First-principles data

| Formula | Space group | System | Theory | Ionization energy [eV] |
|---|---|---|---|---|
| PtSSe | C2/m, monoclinic | 2D form, number of layers: 4 | BEEF-vdW | 5.59 |